Simulation summary

Mg6Zn3CdO10 in Pm | PBEsol+U (remark: doubtful: it includes the strain energy of another functional's geometry) | energy of mixing ΔE_mix (reference states: Mg3Zn2O5 and Mg3Cd2O5, both in space group R-3m): 13.62 meV/atom